DFT results

Crystal, Space group, Method, Density [g cm⁻³], Decomposition energy (negative if stable) [meV atom⁻¹], Cohesive energy Ec [eV per atom]
Cs4S5, Cm, r2SCAN+rVV10, 3.59, 42, 3.10
LiTl3Cl6, "P21/c, no. 14", r2SCAN+rVV10, 5.39, 4, 2.97